Simulation summary

At the r2SCAN+U level, NaCaVF5 (C2/m) shows a calculated density of 3.10 g/cc.
At the r2SCAN+rVV10 level, RhPtAg2Cd4 (P4mm) shows a calculated density of 11.52 g/cc, a crystal binding energy relative to isolated atoms of 3.12 eV per atom and a DOS at the Fermi level of 0.311 per eV per atom.
At the r2SCAN level, Mn6FeZnSi2 (I4/m) shows a calculated density of 6.84 g/cc, a crystal binding energy relative to isolated atoms of 3.66 eV per atom and a DOS at the Fermi level of 0.40 per eV per atom.
At the r2SCAN+rVV10 level, ordered K0.25Na0.75Cl (Pm-3m) shows a calculated density of 2.14 g/cc, a decomposition energy (negative if stable) of 48 meV atom⁻¹ and a crystal binding energy relative to isolated atoms of 3.33 eV per atom.
According to r2SCAN+U+rVV10, K2CrCl4 (P21/c) has a calculated density of 2.40 g/cc and a decomposition energy (negative if stable) of 3 meV atom⁻¹.
At the r2SCAN+rVV10 level, Li3ZnInSi2 (Pmm2) shows a calculated density of 3.73 g/cc, a decomposition energy (negative if stable) of 55 meV atom⁻¹ and a crystal binding energy relative to isolated atoms of 2.91 eV per atom.
According to r2SCAN, BaInPbH (P3m1) has a calculated density of 6.90 g/cc and a crystal binding energy relative to isolated atoms of 2.94 eV per atom.
According to r2SCAN, MnFeB (Fmmm) (nonmagnetic calculation) has a calculated density of 7.97 g/cc, a crystal binding energy relative to isolated atoms of 4.69 eV per atom and a DOS at the Fermi level of 0.78 per eV per atom.
According to r2SCAN+rVV10, Ca3InAs3 (Pnma) has a calculated density of 4.27 g/cc, a decomposition energy (negative if stable) of -13 meV atom⁻¹ and a crystal binding energy relative to isolated atoms of 3.83 eV per atom.
At the r2SCAN+rVV10 level, PbSe (P4/nmm) shows a calculated density of 8.39 g/cc, a decomposition energy (negative if stable) of 167 meV atom⁻¹ and a crystal binding energy relative to isolated atoms of 3.40 eV per atom. In the lab, PbSe (Fm-3m) shows a cohesive energy of 523 kJ/mol (heats of formation). In the lab, PbSe (clausthalite, Fm-3m) shows a density of 8.28 g/cm³ (calculated from X-ray cell).
At the r2SCAN level, Ba2LuPaO6 (I4/m) shows a calculated density of 7.89 g/cc, a decomposition energy (negative if stable) of -64 meV atom⁻¹ and a crystal binding energy relative to isolated atoms of 6.83 eV per atom.
At the r2SCAN level, CsIO4 (I41/amd) shows a calculated density of 4.06 g/cc and a crystal binding energy relative to isolated atoms of 2.95 eV per atom. When CsIO4 (Pnma) is measured, the density is 4.26 g/cm³.
At the r2SCAN level, CsPbZrF7 (Cmcm) shows a calculated density of 4.92 g/cc, a decomposition energy (negative if stable) of 14 meV atom⁻¹ and a crystal binding energy relative to isolated atoms of 4.98 eV per atom.
At the PBE level, NdPdSi (P6_3/mmc) shows a calculated density of 7.12 g/cc, a decomposition energy (negative if stable) of 34 meV atom⁻¹ and a DOS at the Fermi level of 0.83 per eV per atom.
At the PBE level, Te2O5 (P2_1) shows a calculated density of 5.25 g/cc, a decomposition energy (negative if stable) of -6 meV atom⁻¹ and a crystal binding energy relative to isolated atoms of 3.80 eV per atom. Experiment gives Te2O5 (P21) a density of 5.69 g/cm³.
At the r2SCAN+U level, Mn2F5 (P-1) shows a calculated density of 3.65 g/cc and a decomposition energy (negative if stable) of -5 meV atom⁻¹. Measurements on Mn2F5 (phase not stated) find a density of 3.93 g/cm³ (powder, X-ray density from the cell, X-ray diffraction).
According to PBE, SmNi2Ge2 (P4/nmm) has a calculated density of 8.29 g/cc and a DOS at the Fermi level of 0.61 per eV per atom.
At the r2SCAN level, PdInSn (F-43m) shows a calculated density of 8.52 g/cc, a decomposition energy (negative if stable) of -17 meV atom⁻¹, a crystal binding energy relative to isolated atoms of 3.69 eV per atom and a DOS at the Fermi level of 0.33 per eV per atom.
According to r2SCAN+rVV10, Li2TeI6 (P-31m) has a calculated density of 4.77 g/cc and a crystal binding energy relative to isolated atoms of 2.31 eV per atom.
At the r2SCANh level, Mg16Ti3Si5O32 (Pm) shows a calculated density of 3.32 g/cc and a decomposition energy (negative if stable) of 35 meV atom⁻¹.
According to r2SCAN, BaZnGa (P6/mmm) has a calculated density of 5.25 g/cc, a decomposition energy (negative if stable) of 33 meV atom⁻¹, a crystal binding energy relative to isolated atoms of 2.50 eV per atom and a DOS at the Fermi level of 0.61 per eV per atom.
According to r2SCAN, Ni4O5 (I4/m) has a calculated density of 6.11 g/cc, a crystal binding energy relative to isolated atoms of 4.68 eV per atom and a DOS at the Fermi level of 0.433 per eV per atom.
According to r2SCAN+rVV10, CaZrF6 (P21/m) has a calculated density of 4.34 g/cc and a crystal binding energy relative to isolated atoms of 5.89 eV per atom.
According to r2SCAN, ScMn6GaGe5 (P-6m2) has a calculated density of 7.21 g/cc, a decomposition energy (negative if stable) of 17 meV atom⁻¹, a crystal binding energy relative to isolated atoms of 3.79 eV per atom and a DOS at the Fermi level of 0.38 per eV per atom.
According to r2SCAN+U, MnCrI4 (P2/c) has a calculated density of 4.74 g/cc and a decomposition energy (negative if stable) of 13 meV atom⁻¹.
At the r2SCAN level, YCo4Cu (Cmmm) shows a calculated density of 7.77 g/cc, a crystal binding energy relative to isolated atoms of 4.54 eV per atom and a DOS at the Fermi level of 0.695 per eV per atom.
According to r2SCAN, NaTi2Te2Se (R-3m) has a calculated density of 5.33 g/cc, a crystal binding energy relative to isolated atoms of 3.95 eV per atom and a DOS at the Fermi level of 0.336 per eV per atom.
At the LAK level, SrMg2P2 (P-3m1) shows a calculated density of 2.82 g/cc and a decomposition energy (negative if stable) of -129 meV atom⁻¹.
At the r2SCAN level, Pt2Zn3Al (Cmmm) shows a calculated density of 9.73 g/cc, a crystal binding energy relative to isolated atoms of 3.80 eV per atom and a DOS at the Fermi level of 0.228 per eV per atom.
At the r2SCAN+rVV10 level, elpasolite Cs2NaLuF6 shows a calculated density of 5.45 g/cc and a decomposition energy (negative if stable) of -44 meV atom⁻¹.
According to r2SCAN, BaMnBiF (P4/nmm) has a calculated density of 6.81 g/cc, a decomposition energy (negative if stable) of -49 meV atom⁻¹ and a crystal binding energy relative to isolated atoms of 4.07 eV per atom.
According to r2SCAN+U, CoUO4 (Imma) has a calculated density of 8.10 g/cc and a decomposition energy (negative if stable) of 5 meV atom⁻¹.